Ga₂CS (I4̄2d) by DFT-LDA => heat of formation -0.17 eV per atom
BeNa₂GeAs₂ (P3m1) by DFT-LDA => heat of formation -0.32 eV per atom
MgCdZn4Se6 (Cm) by HSE06 hybrid DFT => heat of formation -0.93 eV per atom
As₂S₂Se (R3m) by rev-vdW-DF2 => heat of formation -0.19 eV per atom
ordered Mg₀.₄Cd₀.₆S₀.₆Se₀.₄ (R3m) by PET-OMat-S (machine-learned potential) => heat of formation -0.92 eV per atom
zirconium aluminum gallium nitride Zr₆AlGa₂N₃ (C2/m) by HSE06 hybrid DFT => heat of formation -1.19 eV per atom
YAgCuPb intermetallic (F4̄3m) by HSE06 hybrid DFT (remark: doubtful: it includes the strain energy of another functional's geometry) => heat of formation -0.28 eV per atom
YNiZn₄ intermetallic (F4̄3m) by r²SCAN+rVV10 => heat of formation -0.20 eV per atom